First-principles data

Within r2SCAN+rVV10, F6InSb (No. 148) is found to have a volume of 15.3 Å³/atom.
Within DFT-r2SCAN, Pa2Co6C (Fm-3m) is found to have a bulk modulus K of 208 GPa.